Calculated properties

When the (110) surface of YPtBi [F-43m] (11.9 Å film) is calculated with GGA-PBE, the conduction band minimum below the vacuum level is 3.60 eV.
When a free-standing 2D crystal of platinum disulphide [P-3m1] (1 layer) is calculated with LDA, the conduction band minimum below the vacuum level is 4.81 eV.
We ran r²SCAN on the (0001) surface plane of alpha-quartz silicon(IV) oxide (5.5 Å film) and found that its conduction band minimum below the vacuum level is 4.59 eV. Experiment gives SiO2 (amorphous) an electron affinity of 0.9 eV (300 K, approximate).
We ran HSE06@PBE on a free-standing 2D crystal of Sn3Ge5S3Se5 [Pm] (2 layers) (remark: doubtful) and found that its conduction band minimum below the vacuum level is 3.85 eV.